DFT results

[r2SCAN] monoclinic Ru2O5 [C2/m, monoclinic]: lattice constant a = 9.424 Å, lattice constant b = 3.852 Å, lattice constant c = 5.990 Å, density = 5.322 g/cm³, mean distance to the nearest neighbour = 1.880 Å, β of the conventional cell = 125.9 °
[HSE06] tetragonal La2Ir4CuP3 [P-4m2, tetragonal]: density of states within about 0.4 eV of the Fermi level = 0.246 states/eV per atom
[v2-sregTM] hexagonal Ta3W4N7 [P-6m2, hexagonal], tin atom occupying a tungsten lattice site (site 1 of 2), dopant: Sn, 8.33%: density of states within about 0.4 eV of the Fermi level = 0.306 states/eV per atom
[PBEsol] Zn2Al3InSi2N8 [C2] (remark: doubtful: it relaxed to a cell whose proportions differ from the given one's by over 8%): theoretical band gap = 2.7 eV